Simulation summary

compound	space group	theory	formation enthalpy [eV per atom]
Rb₃RaH₅	P3̄m1, trigonal	DFT-r2SCAN	-0.33
CsBS₂	P6̄m2, hexagonal	DFT-r2SCAN	-0.99
Pb2CdF6	C2/c	DFT-r2SCAN	-2.52
Cs₂Pt₂Pb	Immm, orthorhombic	DFT-PBE	-0.09
Pd₂B	Pnnm, orthorhombic	DFT-r2SCAN	-0.28
YAl2Si2	P-3m1	DFT-r2SCAN	-0.41
LuGe₂	Cmcm, orthorhombic	DFT-r2SCAN	-0.59
matlockite-type SrBrF	P4/nmm	r²SCAN+rVV10	-3.43
LaPd₃H	Pm3̄m, cubic	r²SCAN+rVV10	-0.59
Hf3NbC2N2	R-3m	DFT-r2SCAN	-1.42
Cs₄LiSiO₄	I4̄, tetragonal	DFT-PBE	-1.84
Ba2YFeO6	Fm-3m	r²SCAN+U	-2.71